Simulation summary

We ran PBEsol on Sr2Na4SeS3 (Cm) and found that its mixing energy relative to SrNa2S2 and SrNa2Se2 in the P-3m1 structure is 3.987 meV/atom.